## Ga₂Al₄As₃Bi₃ (space group P3m1), lattice fixed to that of Ga₂Al₄As₃Sb₃
DFT (r2SCAN) results
reflectance at 589 nm: 37.74 %
refractive index at 589 nm: 4.056
extinction coefficient at 589 nm: 0.704
refractive index at 193 nm: 1.118
extinction coefficient at 193 nm: 2.512

## RuNi₂Cu₂Al₅ (space group P4mm)
DFT (LDA) results
density of states within about 0.2 eV of the Fermi level: 0.281 states/eV per atom

## Ba2SnTe3 (space group C2/c), -0.75% biaxial strain in the (001) plane
AM05 results
remark: doubtful
hole mass (harmonic mean over directions): 1.002 m_e

## C₁₂H₈N₂S₄ (space group P1̄)
HSE06+D3(BJ) results
calculated band gap: 1.94 eV

## Ru₂CuAl₆ (space group C2/m), Immm atomic arrangement
DFT (r2SCAN) results
volume: 16.5 Å³ per atom

## CoPd₄In₅ (space group P4/mmm)
DFT-PBEsol results
net magnetic moment: 0.05 μB per atom

## Rb₂CoF₄ (space group I4/mmm), +2% strain applied along the [110] axis
r²SCAN-L results
net magnetic moment: 0.43 μB per atom

## C₁₀H₂₄Cu₂N₄O₈ (space group P1̄), P = 1 GPa
rev-vdW-DF2+U results
remark: not the ground state
largest spin moment on one atom: 0.608 μB

## BaSr₃SeTe₃ (space group Amm2), +2% isotropic strain within the (010) plane
DFT-PBEsol results
hole mass (harmonic mean over directions): 0.376 m_e
energy relative to the unstrained cell: 7.888 meV/atom
mean in-plane stress, positive in tension: 1.682 GPa

## Cr₅Al₂C₃ (space group R3̄m)
DFT-PBEsol results
formation energy: -0.17 eV per atom

## NaZn₂AlSe₄ (space group I4̄2m)
DFT (r2SCAN) results
mean electron effective mass: 0.17 electron masses

## CsCdBiBr6 (space group P312)
PET-OMAD-S (machine-learned potential) results
lowest optical phonon at the zone centre (negative if imaginary): 20.94 cm⁻¹